| compound | space group | case | theory | result |
|---|---|---|---|---|
| (NO)(SO₂)(BF₄) | P1̄ | - | HSE06 | theoretical energy band gap 3.1 eV |
| Cu₇Ag | Pmmm | (014) facet | r²SCAN | work function Φ 4.8 eV |
| PbSb2O6-type CaSb2O6 | P-31m | wavelength: 193, thickness: 2000, diameter: 80, bias: 5, gap: HSE06, bands: semilocal | AMSET (on r2SCAN's bands) | electron mobility in the photodiode 68.4 cm2/V·s; hole drift mobility in the photodiode 1.6 cm2/V·s |
| β-SrCN₂ | - | - | r2SCANh | magnetic moment per atom 0.0 μB/atom |
| Mo2MnFeB3 | Cmcm | double counting: fixed, bands: r2scan, kelvin: 600 | r2SCAN+DMFT at 600 K with a fixed double counting | relative resistivity variation (assumed scattering rate 1/τ → 0.1/τ) 46 % |
| ZnAl2GeN4 | I-4 | - | HSE06 | theoretical energy band gap 4.1 eV |
| HfTiNb₂O₆N₂ | P1̄ | - | r2SCAN with the gap of HSE06, with independent particles | thin-film extinction coefficient (k) at λ = 532 nm 0.00; Re(ñ) of the film at 532 nm 2.74 |
| Sr₃WO₆ | P2₁/c | temperature: 300 | HSE06 | maximum directional lattice thermal conductivity κ_lat at T = 300 K (BTE with HSE06 force constants) 1.79 W/(m K); average isotopically pure lattice thermal conductivity at 300 K (BTE, HSE06) 1.66 W/(m K); τ_4ph⁻¹/τ_tot⁻¹ for heat-carrying phonons at T = 300 K (HSE06, Boltzmann equation) 19.0 %; Λ50 at 300 K (phonon BTE, HSE06) 11.7 nm; 300 K lattice thermal conductivity (LTC) along a from the Peierls–Boltzmann equation using HSE06 1.59 W/(m K); κL along b at 300 K (BTE, HSE06) 1.62 W/(m K) |
| BeGeB₂₂As₂₄ | P4̄2m | - | r2SCAN+rVV10 | magnetic moment per atom 0.0 μB/atom |
| MgO2 | Pa-3 | temperature: 600, bands: hse06, doping: 21 | r2SCAN's bands fitted to HSE06's (with spin-orbit coupling) | Eg used (HSE06+SOC, < 0 for band overlap) 6.56 eV |
| Hf₂C | R3̄m | - | Meep, on r2SCAN+D4 | wire-grid PER at 248 nm 32.9 dB; optical transmission through the wire-grid polarizer (WGP) at 248 nm 44 % |
| Tl₂In₂Ga₂Te₉ | P4̄ | temperature: 600, bands: hse06, carriers: electrons, doping: 19 | AMSET without the carriers' screening of phonons (r2SCAN's bands fitted to HSE06's, with spin-orbit coupling) | AMSET thermopower at n = 10¹⁹ cm⁻³ and T = 600 K -303 μV K⁻¹; maximum n-type power factor at 600 K (AMSET) 8.3 μW/(cm K²); AMSET power factor at 600 K and optimal electron doping along the most favourable axis 9.0 μW/(cm K²); n-type power factor anisotropy at 600 K (AMSET, best-axis peak over worst-axis value at the same doping) 1.3; ZT at optimal n-type doping (T = 600 K, assumed κL) 0.38 |